DFT results

crystal & space group & case & functional & result \\
\hline
Rb$_{2}$YScSe$_{4}$ & P2/m, #10 & +1.2% [001] uniaxial strain & r²SCAN & strain energy 0.825 meV atom⁻¹; uniaxial stress (+ tensile, − compressive) 0.749 GPa \\
zinc-blende CdTe & F-43m & +1% uniaxial strain along [111] & PET-MAD-S 1.6 (machine-learned potential) & strain energy 0.281 meV atom⁻¹; uniaxial stress (+ tensile, − compressive) 0.355 GPa \\
LaCr2Si2C & P4/mmm & +1% uniaxial strain along [001], other dimensions held & SevenNet-0 (machine-learned potential) & strain energy 0.897 meV atom⁻¹; uniaxial stress (+ tensile, − compressive) 1.945 GPa \\
AlGa3P4 & P3m1 & +5.4% shear strain between [0001] and [1-100] & r²SCAN & strain energy 8.263 meV atom⁻¹; tangential stress 2.401 GPa \\